First-principles data

Sc2AgAl (#123) by LAK => calculated energy band gap 0.0 eV
Zr4Mo (#87), same cell size and shape as Ti4Mo by HSEsol => calculated energy band gap 0.0 eV
MgScNO (#123) by HISS => calculated energy band gap 2.7 eV
HfVPd2Si4 (#123) by HSE06 => calculated energy band gap 0.0 eV
rock-salt LaO (Fm-3m), -3% biaxial strain in the (001) plane by TM => calculated energy band gap 0.0 eV; vs measured: unstrained LaO (NaCl type, Fm-3m): band gap 0 eV (metallic, no gap)
Sr2SeTe (R-3m), on the lattice of Ca2SeTe by r2SCAN => calculated energy band gap 1.7 eV
InAlP2 (#31) by RS-DDH => calculated energy band gap 2.2 eV; vs measured: Al0.5In0.5P (alloy, F-43m): smallest direct gap 2.61 eV (film, 6e+17 carriers per cm³, p-type cladding layer in laser structure, photoreflectance)
ZnAlPS (#160) by HSE06 => calculated energy band gap 3.0 eV
NaAgC2 (P4/mmm) by optB86b-vdW => calculated energy band gap 1.0 eV
Pt2Pd2Cd (#71) by HSE06 => calculated energy band gap 0.0 eV
BaLu2Ag3 (#123) by HSE06 => calculated energy band gap 0.0 eV
LaCuO2 (#194) by EV93 => calculated energy band gap 2.7 eV
V2Pd5Pt (I4/mmm) by HSE03 (remark: not the ground state) => calculated energy band gap 0.0 eV
CuPd3 (#139) by r2SCAN => calculated energy band gap 0.0 eV
Na2HgSe2 (#139) by evGW0@PBEsol => calculated energy band gap 2.7 eV
GaN (#160), under biaxial strain of +1.6% in the (0001) plane, other dimensions fixed by HSE06 => calculated energy band gap 2.8 eV; vs measured: unstrained GaN (P63mc): band gap 3.39 eV (bulk)